Calculated properties

Within CHGNet 0.3.0 (machine-learned potential), an ultrathin sheet of GeS (using the GeSe cell parameters) is found to have a lowest optical phonon frequency at Γ (imaginary shown as negative) of -75.68 cm⁻¹.